Simulation summary

α-Al2O3 [R-3c], interstitial Ta, charge +1, spin 1, about S6 symmetry, nucleus: O with 4 Al at 1.84 to 1.98 Å, 4.29 Å from the atom with the most spin, mean of 6 alike | r²SCAN on HSE06 geometries (remark: the sign means little, as η is near 1) | oxygen-17 quadrupole coupling constant (QCC): 2.09 MHz
tetragonal rutile SnO2, complex formed by a Ga substitutional on Sn and a Ta substitutional on Sn, charge +1, spin 1/2, about Cs symmetry, nucleus: Ga with 5 O at 1.94 to 2.16 Å, part of the defect, 2.16 Å from the atom with the most spin | HSE06 | e²qQ/h for ⁶⁹Ga: 24.2 MHz | quadrupolar asymmetry parameter η_Q: 0.59 | net unpaired spin inside the atomic Voronoi polyhedron: -0.007 electrons | PAW-sphere s spin population of the atom: -0.002 electrons | integrated p spin density inside the atomic PAW sphere: -0.005 electrons | d-orbital spin population in the atom's PAW sphere: -0.002 electrons